Calculations on HfI4 adsorbed on a full inhibitor layer of trimethoxy(propyl)silane (bound by Si(nPr)(OMe)3 + H* → SiC5H13O2* + CH4O; 2.8 per nm²) on a-SiO2 with an OH site density of 4.1 sites/nm² (cell footprint 1.45 nm²) with ωB97M-V//r2SCAN+rVV10 (remark: not checked against measurements; one patch of a glass that a learned potential made; the slab has a lower form) yield a molecular adsorption energy (negative if bound) of -0.61 eV.

Calculations on isopropoxodimethylaluminium adsorbed on a full inhibitor layer of aniline (bound by aniline → C6H6N* + ½ H2; 1.9 per nm²), less one molecule per cell, on bare Ru(0001) (1.57 nm² cell) with r2SCAN+rVV10 (remark: not checked against measurements) yield a molecular adsorption energy (negative if bound) of -2.49 eV.

Calculations on Si2Cl6 adsorbed on a full inhibitor layer of butanethiol (bound by BuSH → C4H9* + S* + ½ H2; 2.7 per nm²), less one molecule per cell, on clean W(110) surface (cell footprint 1.48 nm²) with r2SCAN+rVV10 (remark: not checked against measurements) yield a molecular adsorption energy (negative if bound) of -0.71 eV.

With HSE06-D3(BJ)//r2SCAN+rVV10, we obtain for AlCl3 adsorbed on amorphous Si3N4 with 4.3 NH2 and 4.3 NH per nm² (1.16 nm² cell) (remark: not checked against measurements; one patch of a glass that a learned potential made; the slab has a lower form) a molecular adsorption energy (negative if bound) of -2.74 eV.